Simulation summary

- Al2CuIr (Cmme, #67), point defect Al(Ir)^0, supercell size: 32 atoms, reference: pure elements: vdW-DF-cx (remark: doubtful: it includes the strain energy of another functional's geometry) formation energy 4.36 eV